Simulation summary

| compound | symmetry | functional | remark | result |
|---|---|---|---|---|
| Al3PtTi2 | P63/mmc, hexagonal | EAM (force field) | doubtful: it relaxed to a cell whose proportions differ from the given one's by over 8% | modulus of rigidity (Hill average) 21.30 GPa; VRH-averaged elastic modulus E 59.63 GPa; C11 130.1 GPa; C12 78.94 GPa; C13 85.42 GPa; C33 132.5 GPa |
| half-Heusler AsIrTi | - | r2SCAN meta-GGA | - | modulus of rigidity (Hill average) 69.69 GPa; VRH-averaged elastic modulus E 185.8 GPa; C11 255.0 GPa; C12 150.9 GPa; C44 84.73 GPa; Poisson's ratio from the Hill-averaged bulk and shear moduli 0.333 |
| C2CdN2S2 | C2/c, monoclinic | PET-MAD-S 1.6 (machine-learned potential) | - | modulus of rigidity (Hill average) 6.29 GPa; VRH-averaged elastic modulus E 16.33 GPa; Poisson's ratio from the Hill-averaged bulk and shear moduli 0.297; isotropic aggregate VP 2.771 km/s; transverse elastic wave velocity in the polycrystal 1.489 km/s; θD from the mean sound velocity 185.2 K |
| CsCuTiSe3 | P21/m | PET-OMAD-S (machine-learned potential) | - | modulus of rigidity (Hill average) 18.91 GPa; VRH-averaged elastic modulus E 47.91 GPa; highest phonon frequency at q = 0 for the cell used in the calculation 285.5 cm⁻¹; Poisson's ratio from the Hill-averaged bulk and shear moduli 0.267; isotropic aggregate VP 3.325 km/s; transverse elastic wave velocity in the polycrystal 1.875 km/s |